First-principles data

CaLuCuSe2S (Cmcm) / r2SCAN meta-GGA / field gradient Vzz (Ca) -1.18 ×10²¹ V/m² / field gradient's asymmetry (Ca) 0.92 / quadrupole coupling size (Ca) 1.16 MHz / highest NQR line (Ca) 0.227 MHz / field gradient Vzz (Lu) 1.94 ×10²¹ V/m² / field gradient's asymmetry (Lu) 0.03
Mg2Pt3Ga2 (R-3m) / r2SCAN meta-GGA / field gradient Vzz (Mg) -1.42 ×10²¹ V/m² / field gradient's asymmetry (Mg) 0.00 / quadrupole coupling size (Mg) 6.85 MHz / highest NQR line (Mg) 2.06 MHz / field gradient Vzz (Ga) 7.84 ×10²¹ V/m² / field gradient's asymmetry (Ga) 0.00
NaBiCd2F8 (No. 139) / r2SCAN meta-GGA / field gradient Vzz (Na) -0.095 ×10²¹ V/m² / field gradient's asymmetry (Na) 0.00 / quadrupole coupling size (Na) 0.238 MHz / highest NQR line (Na) 0.119 MHz / field gradient Vzz (Bi) -2.05 ×10²¹ V/m² / field gradient's asymmetry (Bi) 0.00
C18H9Cl3FeI2 (No. 2) / r²SCAN+rVV10 / field gradient Vzz (Fe) 10.9 ×10²¹ V/m² / field gradient's asymmetry (Fe) 0.21
Cs2CeInBr6 (No. 59) / r²SCAN+U / field gradient Vzz (Cs) -2.34 ×10²¹ V/m² / field gradient's asymmetry (Cs) 0.77 / quadrupole coupling size (Cs) 0.194 MHz / highest NQR line (Cs) 0.039 MHz / field gradient Vzz (In) 1.55 ×10²¹ V/m² / field gradient's asymmetry (In) 0.81
BaSrCu2As2 (No. 164) / r2SCAN meta-GGA / field gradient Vzz (As) -5.80 ×10²¹ V/m² / field gradient's asymmetry (As) 0.00 / quadrupole coupling size (As) 43.6 MHz / highest NQR line (As) 21.8 MHz
Ag2Ga2Sn (No. 127) / r2SCAN meta-GGA / field gradient Vzz (Ag) -1.02 ×10²¹ V/m² / field gradient's asymmetry (Ag) 0.65 / field gradient Vzz (Ga) 5.23 ×10²¹ V/m² / field gradient's asymmetry (Ga) 0.92 / quadrupole coupling size (Ga) 21.6 MHz / highest NQR line (Ga) 12.2 MHz
Li2BaMg2Ge2 (No. 166) / r2SCAN meta-GGA / field gradient Vzz (Li) 0.26 ×10²¹ V/m² / field gradient's asymmetry (Li) 0.00 / quadrupole coupling size (Li) 0.252 MHz / highest NQR line (Li) 0.126 MHz / field gradient Vzz (Ba) -6.30 ×10²¹ V/m² / field gradient's asymmetry (Ba) 0.00